Simulation summary

Formula & Symmetry & System & Theory & Remark & Result \\
\hline
bare Au(111) surface & - & ordered monolayer of the phosphonic acid C12H27O3P (R-PO(OH)2 → RPO3* + H2, R = dodecyl) & r²SCAN+rVV10 on rev-vdW-DF2 geometries & not checked against measurements; without the herringbone reconstruction; a small difference, which magnifies errors & reaction energy per added molecule (on going from 3.43 to 3.92 per nm², negative if favourable) -0.1 eV; reaction energy per added molecule (on going from 3.92 to 4.58 per nm², negative if favourable) 0.5 eV \\
β-Si3N4 & P63/m & Al on Si's site next to a vacancy of N, in its lowest form at each charge & DD-r²SCAN & not checked against measurements & transition level above valence band (0/-1) 4.14 eV; pressure coefficient of the transition level's height above the valence band (0/-1) 13 meV/GPa; pressure coefficient of the transition level's depth below the conduction band (0/-1) 1 meV/GPa \\
VSi$_{2}$ & P6$_{2}$22 & (10$\bar{1}$1) surface plane, outer planes as cut: VSi/V/VSi/Si at depths of 0.0/0.6/1.1/1.7 Å & rev-vdW-DF2 & not checked against measurements & surface energy (at mid-range chemical potentials) 2.88 J/m²; surface energy (Si-poor limit) 2.74 J/m²; surface energy (Si-rich limit) 3.03 J/m² \\
amorphous In-Ga-Zn-O (In:Ga:Zn = 4:2:3) & - & O atom (bonded to 1 In, 2 Ga and 1 Zn; 2.89 Å from the defect) at an O vacancy (charge 0; the missing O was bonded to 1 In, 1 Ga and 1 Zn; nearest metals Ga at 1.5 Å, Zn at 1.6 Å, In at 2.1 Å, In at 3.2 Å and In at 3.4 Å) & LAK on r²SCAN geometries & such values missed their lab check; a learned potential made the glass & quadrupole coupling C_Q of ¹⁷O -2.01 MHz \\
CoSi(100), Co/Si-terminated: cyclo[CH(SiH)CHCHCHCH]* → cyclo[CH(Si)CHCHCHCH]* + H* & - & - & rev-vdW-DF2 & - & Si-H distance in the transition state (breaking bond) 2.23 Å; magnitude of the transition state's imaginary frequency (rigid slab) 242 cm-1; net Bader charge on the adsorbate in the transition state -0.02 e; zero-point correction to the forward barrier -0.06 eV \\
Al(111) + 10.9 N/nm² (adsorbed on the bare surface) & - & reaction NH3(g) → N(surface) + 3/2 H2(g), 0.83 nm² cell & rev-vdW-DF2//r²SCAN+rVV10 & r2SCAN+rVV10 missed its lab check; a rebuilt layer, which a real surface needn't reach & mean reaction energy (from zero up to this coverage) -1.04 eV \\
reaction [SbF$_{2}$(OH)$_{2}$]⁻ + HF ⇌ [SbF$_{3}$(OH)]⁻ + H$_{2}$O in aqueous solution & - & - & ωB97M-V/SMD//B3LYP-D4 with no outer waters & not checked against measurements, and ωB97M-V/SMD's mean absolute error on binding constants is 8.1 log units & log10 of the equilibrium constant at 25 °C 7.4; standard Gibbs energy of reaction at 25 °C -42.2 kJ/mol \\
decomposition of surface-bound N$_{2}$H$_{4}$ to 2 surface-bound NH$_{2}$ fragments on the Mo(321) facet & - & - & harmonic transition-state theory on optB88-vdW//rev-vdW-DF2 & the same calculation in rev-vdW-DF2 missed its lab check on barriers & log10 of the forward rate constant in s⁻¹ (200 °C) 12.9; log10 of the forward rate constant in s⁻¹ (300 °C) 13.0; log10 of the forward rate constant in s⁻¹ (400 °C) 13.1; log10 of the backward rate constant in s⁻¹ (300 °C, per site at unit coverages) -18.7; log10 of the reaction probability per collision from the gas (300 °C) 0.0 \\